{"formula": "reaction Ru(CH2CHCHCH2)(PhEt)* + O* → Ru(PhEt)* + CH2CHCHCH2O* on Ru(0001) precovered with 5.0 O per nm²", "case": "1.59 nm² cell, PhEt: ethylbenzene", "xc": "rev-vdW-DF2", "remark": "this method missed its lab check on clean surfaces' barriers; the barrier may be far too high, as the path may not begin at the reactant's lowest pose; the clean surface was searched harder than the layer; only an estimate, as no saddle converged; the clean surface's cell may differ in width; the clean surface's value is doubtful; it binds differently on the clean surface", "ΔΔE_TS (covered − clean, each vs. gas phase) [eV]": 1.34}